{"compound": "O(2×1)/Mo(110) with threefold-hollow adsorption at θ_O = 0.5", "system": "surface Mo atom (bonded to O and 10 Mo, and to O of the adsorbate; 1.1 Å below the adsorbate-free surface's top heavy atom) beside intact adsorbed EtOH, θ = 0.89 nm⁻²", "method": "r2SCAN on r2SCAN+rVV10 geometries", "initial-state Bader charge of Mo (no core hole) [e]": 0.51, "final-state partial charge on Mo from Bader analysis, including the charge of the core hole [e]": 0.08}